OsHCl6 (No. 12), Mn incorporated on the Os sublattice, 1 out of 4; SCAN+rVV10; net spin moment of the cell 0.972 μB; largest spin moment on one atom 2.741 μB
TiSn3S2Se6 (P3m1), neutral Ti-on-Sn antisite (site 2 of 3), 36-atom cell, from the pure elements; r²SCAN+D3(BJ); formation energy -2.1 eV
full-Heusler TiNi2Sn; HSE12s+SOC; theoretical band gap 0.0 eV; vs measured: band gap = 0 eV (Heusler, a metal, no gap)
(100) MgZn2S2Se surface (No. 44), 9.7-Å-thick slab; HSE06; mean distance to the nearest neighbour 2.354 Å; distance between the film's outermost nuclei 8.399 Å; shortest distance between two atoms 2.282 Å
PtCu4Ga (P-3m1), (11-20) surface, 4.1 Å film; PBEsol; work function 4.7 eV
BaSr5O6 (C2/m); rigid-ion Morse (force field) (remark: without LO-TO splitting); highest zone-center phonon 458 cm⁻¹
Ba2AgO2F (No. 166); r2SCAN; shear modulus (Hill average) 12.94 GPa; Young's modulus (Hill average) 35.75 GPa; elastic constant C11 79.72 GPa; elastic constant C12 50.57 GPa; elastic constant C13 39.72 GPa; elastic constant C33 52.39 GPa
SrZrPd2 (No. 123), neutral missing Zr atom, 32-atom simulation cell; r2SCAN; density of states within about 0.4 eV of the Fermi level 0.577 states/eV per atom
LaScCu4 (P6/mmm), (10-10) surface, 7.3 Å film; r2SCAN; density of states within about 0.2 eV of the Fermi level 0.739 states/eV per atom
Sc4Ru7Ge6 (No. 229), Mn incorporated on the Ru sublattice (6-fold site), 1 out of 14; r2SCAN (remark: doubtful); net spin moment of the cell 1.336 μB
LaY2In (I-4m2); PBEsol; density of states within about 0.4 eV of the Fermi level 1.165 states/eV per atom
Hf2TiSi2 (No. 127); PET-OMat-S (machine-learned potential); shear modulus (Hill average) 87.87 GPa; Young's modulus (Hill average) 219.8 GPa; elastic constant C11 258.0 GPa; elastic constant C12 76.98 GPa; elastic constant C13 112.7 GPa; elastic constant C33 204.0 GPa
Hf3Cu2Al7 (No. 12), Ag incorporated on the Cu sublattice, 1 out of 6; PBEsol; density of states within about 0.4 eV of the Fermi level 0.360 states/eV per atom
Ag3VS3Se (R3m), Pb substituting for Ag, 1 in 12; RS-DDH; theoretical widest gap near the Fermi level 1.884 eV; theoretical gap between filled and empty levels 1.884 eV; net spin moment of the cell 1 μB; largest spin moment on one atom 0.982 μB
SrCaCr2O8 (I-4m2), (100) surface, 11.1 Å film; PET-MAD-S 1.6 (machine-learned potential); surface energy 0.3 J/m²
(010) InGa2AsSb2 surface (No. 8), 8.6-Å-thick slab; PET-OMat-S (machine-learned potential); surface energy 0.4 J/m²
AlZn5SeTe5 (No. 1), dopants on nearby sites; r²SCAN+D4 (remark: doubtful); interaction energy of the pair (negative for attraction) -1.177 eV
(001) Ti2Sn surface (No. 139), 9.0-Å-thick slab; r2SCAN; mean distance to the nearest neighbour 2.833 Å; distance between the film's outermost nuclei 7.243 Å; shortest distance between two atoms 2.821 Å
Fe4Cu2Al3Ga3 (I4/mmm); BEEF-vdW; theoretical band gap 0.0 eV
CrMnO4 (No. 63); r2SCAN (remark: not the ground state); largest spin moment on one atom 3.961 μB
Al6As5Sb (No. 21), neutral Al self-interstitial, 24-atom host supercell, chemical potentials taken from the elemental phases; LDA (remark: doubtful: it includes the strain energy of another functional's geometry); formation energy 2.7 eV
Bi2Te3 (No. 160), 2D form, 1 ML; r²SCAN+D4; electron effective mass 0.10 electron masses
IrNi3Si2 (No. 26), neutral missing Si atom (next to 4 Ir and 5 Ni), 24-atom simulation cell; HSE06; density of states within about 0.4 eV of the Fermi level 0.352 states/eV per atom
BeCu2Cl4 (I-42m); PBEsol+U; hole mass (harmonic mean over directions) 1.248 m_e